DFT results

Q: What does r²SCAN+rVV10 on rescaled r²SCAN geometries give for I trapped at a vacancy of Al in PtAl2 (space group Fm-3m) (I next to 4 Pt and 6 Al, including the vacancy's formation, I taken from I2 gas, removed Al referred to the pure element) (remark: not checked against measurements)?
A: The heat of solution without zero-point correction is 2.89 eV and the solution energy including r2SCAN zero-point energy is 2.91 eV.